First-principles data

When a C atom (bonded to 3 H and Si, and to Al of the surface; one of 2 alike) of intact adsorbed SiMe3Cl on AlN(0001), with three F for every four top Al atoms (coverage 1.00 per nm²) is calculated with r²SCAN+rVV10 (remark: the slab has an unscreened polarization field; at best metastable, as a reacted form is lower; a bond of the surface opens), the shortest bond length C-H is 1.10 Å, the longest bond length C-H is 1.11 Å, the bond length C-Si is 1.87 Å, the bond length C-Al (to the surface) is 2.35 Å and the height above the adsorbate-free surface's top heavy atom is 0.5 Å.
We ran r²SCAN+rVV10 on a C atom (bonded to 3 H and N; one of 4 alike) of intact adsorbed SiH2(NMe2)2 on bare Mo(110) (coverage 0.89 per nm²) and found that its shortest bond length C-H is 1.09 Å, its longest bond length C-H is 1.10 Å, its bond length C-N is 1.45 Å and its height above the adsorbate-free surface's top heavy atom is 4.0 Å.
When a C atom (in C6H18N3Zr; bonded to 3 H and N; one of 6 alike) of the adsorbed product of the step O-H* + Zr(NMe2)4 → O-Zr(NMe2)3* + HNMe2 on hydroxyl-covered anatase TiO2(001) with a terminal OH density of 4.7 × 10¹⁴ cm⁻² (θ = 0.78 nm⁻²) is calculated with r²SCAN+rVV10 (remark: the real surface's full reconstruction is left out; the product may have lower forms), the shortest bond length C-H is 1.09 Å, the longest bond length C-H is 1.10 Å, the bond length C-N is 1.46 Å and the height above the adsorbate-free surface's top heavy atom is 1.1 Å.
When a C atom (in C8H25N4Sn; bonded to 3 H and N; 1.8 Å above the adsorbate-free surface's top heavy atom; one of 2 alike) of reacted Sn(NMe2)4 (turned into C8H25N4Sn (with H from the slab, on Hf and N)) on aminated m-HfO2(001) surface with bridging NH2 and bridging OH coverages of 3.8 and 3.8 nm⁻², respectively (θ = 0.95 nm⁻²) is calculated with r²SCAN+rVV10 (remark: the surface is metastable, as it has a lower form; other products may be lower), the shortest bond length C-H is 1.09 Å, the longest bond length C-H is 1.10 Å and the bond length C-N is 1.47 Å.
We ran r²SCAN+rVV10 on a C atom (bonded to 2 H, O and C) of intact adsorbed EtOH on bare Pd(111) (coverage 0.95 per nm²) and found that its shortest bond length C-H is 1.09 Å, its longest bond length C-H is 1.10 Å, its bond length C-O is 1.45 Å, its bond length C-C is 1.50 Å and its height above the adsorbate-free surface's top heavy atom is 3.0 Å.
We ran r²SCAN+rVV10 on a C atom (bonded to 3 H, and to Al of the surface) of intact adsorbed GaMe3 on bare amorphous Al2O3 (coverage 0.90 per nm²) (remark: one small patch, and a learned potential made the glass; partly dissociated, with a bond stretched by over 18%; at best metastable, as a reacted form is lower) and found that its shortest bond length C-H is 1.09 Å, its longest bond length C-H is 1.10 Å, its bond length C-Al (to the surface) is 2.03 Å and its height above the adsorbate-free surface's top heavy atom is 1.8 Å.
We ran r²SCAN+rVV10 on a C atom (in C2H5N; bonded to 3 H and N) of reacted SiMe2(NMe2)2 (split into C4H12NSi (on Ta), C2H5N (on Ta) and H (on Ta)) on pristine Ta(110) (θ = 0.81 nm⁻²) (remark: other products may be lower) and found that its shortest bond length C-H is 1.09 Å, its longest bond length C-H is 1.10 Å, its bond length C-N is 1.47 Å and its height above the adsorbate-free surface's top heavy atom is 2.9 Å.